Compound  Space group  Functional  Plasma energy [eV]  vF,rms [×10⁵ m/s]  Bulk resistivity × electron mean free path [×10⁻¹⁶ Ω m²]  Lowest plasma frequency ωp [eV]  ħω_p (max) [eV]  Electrical resistivity times electron mean free path (ρ·λ) for transport along the best axis [×10⁻¹⁶ Ω m²]
Al4 Mg1 Y1  Immm, no. 71  r2SCAN  4.74  7.04  16.0  4.00  5.21  13.9
LaMnRu  Imma  r2SCAN  2.78  2.98  20.7  2.08  3.10  16.6
C3 S3 Sc4 Zr2  C2/c, no. 15  r2SCAN  3.44  4.93  21.1  0.70  4.22  14.2
Co2 La8 Rh3  C2/m, no. 12  r2SCAN  2.40  3.57  32.3  2.01  2.65  26.2
LaRhGa2Si  Imm2  r2SCAN  3.81  4.99  17.9  3.69  4.00  16.5
Ga2 Pt1 Ti1  Cmcm, no. 63  r2SCAN  3.83  4.74  17.5  3.09  4.32  14.7
Nb2V3Mo  R-3m  r2SCAN  3.24  3.77  20.3  2.94  3.78  16.8
Ag2 Ca3 Ge3  Cmcm, no. 63  r2SCAN  3.11  4.65  25.6  2.09  4.00  16.2
Ca1 Cu1 Sn1  Imm2, no. 44  r2SCAN  3.11  4.96  27.5  2.30  4.05  16.1
CuTa2Se5  Cmcm  r2SCAN+rVV10  2.67  3.48  30.3  0.46  4.37  13.2
Fe1 Ir1 P2 Sr1  I-4m2, no. 119  r2SCAN  2.21  2.10  23.7  2.02  2.29  22.1
triclinic EuMo6S8  -  r2SCAN  1.24  1.18  43.6  1.08  1.46  31.6
Mg2InAl  I4/mmm  r2SCAN  9.19  13.7  8.20  8.46  9.53  7.67
Au1 La1 Pt1  Pmma, no. 51  r2SCAN  3.29  4.95  23.6  3.22  3.40  22.2
Al2 Ti2 V3  C2/m, no. 12  r2SCAN  1.62  1.45  30.3  1.27  1.93  22.1
Ga2 Y3 Zn3  Cmcm, no. 63  r2SCAN  2.68  3.83  28.3  2.09  3.20  20.0
Ge1 Ni2 P1 Sr1  I4mm, no. 107  r2SCAN  4.82  5.14  11.4  4.70  4.88  10.2
Ca1 Ir1 Sn1  P-62m, no. 189  r2SCAN  3.09  4.03  23.9  2.35  3.40  22.2
HfTe3  Cmcm  r2SCAN+rVV10  3.56  7.52  32.9  0.82  5.61  15.4
Pd5 Si3 Sr2  Ibam, no. 72  r2SCAN  3.08  4.13  23.0  2.32  3.97  14.6
Ga3 Pd12 Sn1  P4/mmm, no. 123  r2SCAN  3.93  3.55  13.2  3.52  4.12  11.9
Bi1 Fe2 Y6  Immm, no. 71  r2SCAN  1.42  1.76  48.4  1.06  1.76  32.9
N6 Ti1 Y5  C2/m, no. 12  r2SCAN  3.46  6.39  26.6  3.24  3.81  22.4
Au2 Bi2 Ge1  P-1, no. 2  r2SCAN  4.46  6.89  18.3  3.87  5.19  14.1